DFT-r2SCAN predicts that AgYCaTe₃ (space group Cmcm) (remark: doubtful) has a static dielectric constant of 19.6.
DFT-PBEsol predicts that TiCd₂Se₂S₂ (space group Fmm2) has a static dielectric constant of 13.2.
DFT-PBEsol gives PdCs₂O₂ (space group Cmc2₁) (remark: doubtful) a static dielectric constant of 13.3.
DFT-r2SCAN predicts that GaAlCdSe₃Te (space group P1) (+1.5% biaxial strain in the (100) plane) has a static dielectric constant of 9.6.
DFT-PBEsol predicts that RbLiTe (space group F4̄3m) has a static dielectric constant of 12.5.
DFT-PBEsol gives AuYSO (space group Cm) a static dielectric constant of 11.2.
AM05 predicts that Ba₂SeH₂ (space group I4/mmm) has a static dielectric constant of 14.0.
DFT-PBEsol predicts that VLiF₆ (space group C2/m) (+2.4% uniaxial strain along [001]) (remark: doubtful: two programs disagree under PBEsol) has a static dielectric constant of 8.2.